Simulation summary

crystal & space group & system & method & result \\
\hline
Mg1 Te4 V2 & C2/m, No. 12 & - & PBEsol & lowest optical phonon frequency at Γ (imaginary shown as negative) 78.95 cm-1 \\
Al2 C1 Fe2 La2 & C2/m, No. 12 & +1.6% biaxial strain in the (001) plane & HSE06 & lowest optical phonon frequency at Γ (imaginary shown as negative) 103.8 cm-1 \\
Mg3 Se1 Te3 Zn1 & Cm, No. 8 & - & PBEsol & lowest optical phonon frequency at Γ (imaginary shown as negative) 37.54 cm-1; mean high-frequency relative permittivity 6.181; long-wavelength index of refraction (isotropic average) 2.486 \\
In1 Mg1 Rh2 & Fm$\bar{3}$m, No. 225 & - & HSE06 & lowest optical phonon frequency at Γ (imaginary shown as negative) 175.5 cm-1 \\